CdHgSeTe [Pmc21], (110) surface, 7.7 Å film
functional: BEEF-vdW
ionisation energy: 5.54 eV

D019 Co3W [P63/mmc]
functional: LAK
remark: doubtful: it includes the strain energy of another functional's geometry
ΔHf: 0.32 eV atom⁻¹

ordered GaTe0.5Se0.5 [C2/m], sheet, 3 monolayers
functional: HSE06+D3(BJ)
remark: doubtful
average electron effective mass: 0.21 m_0

GaMg(11-20) slab [P-6m2], 9.5 Å slab
functional: rev-vdW-DF2
remark: doubtful: it includes the strain energy of another functional's geometry
surface energy: 0.78 J m⁻²

VTi2WC4(11-20) slab [R3m], 6.0 Å slab
functional: HSE06
E_vac − EF: 4.05 eV

Ba2SiTeS3 [Cc]
functional: HSE06
remark: doubtful: it includes the strain energy of another functional's geometry
excess enthalpy over a mechanical mixture of Ama2 Ba2SiS4 and Ama2 Ba2SiTe4: -7.450 meV/atom

PZT 50/50 [P4mm], neutral interstitial lithium (Li_i), cell size N_atoms = 30
functional: PBEsol
calculated largest Eg near the Fermi energy: 2.108 eV
calculated HOMO-LUMO gap: 0.000 eV

In3Sc2YN6 [Pmmm], oxygen-for-nitrogen substitution (O_N) (next to 2 In and 4 Sc), substitution level 1/12
functional: PBEsol
substitutional energy: -2.63 eV

Sn5Cu6Au [P-6m2], neutral native tin interstitial (Sn_i), cell size N_atoms = 36
functional: r²SCAN+rVV10
density of states within about 0.4 eV of the Fermi energy: 0.310 states/eV per atom

BiLa2O5 [C2], nitrogen-for-oxygen substitution (N_O) (site 2 of 5), substitution level 1/20
functional: r²SCAN+D4
M_tot per cell: 1 μB
maximum local spin moment: 0.768 μB

GaNbO4 [P2/c], (001) surface, 9.9 Å film
functional: HISS+SOC
calculated lowest direct band-gap energy E_dir: 5.033 eV

Nb8Mo [I4/mmm], (110) surface, 13.8 Å film
functional: BEEF-vdW
calculated band gap: 0.00 eV

NiLaBaO4 [Cmcm]
functional: r2SCAN
density of states within about 0.4 eV of the Fermi energy: 0.155 states/eV per atom

Ge13C [I-4m2]
functional: N12
density of states within about 0.4 eV of the Fermi energy: 0.088 states/eV per atom

Mn4AuC2As [P-6m2], (11-20) surface, 5.9 Å film
functional: HSE12s
remark: doubtful: it includes the strain energy of another functional's geometry
surface energy: 0.72 J m⁻²

Y8GaGe3Te4 [R-3m], Si substituting for Ge, 1 in 6
functional: r2SCAN
density of states within about 0.4 eV of the Fermi energy: 0.394 states/eV per atom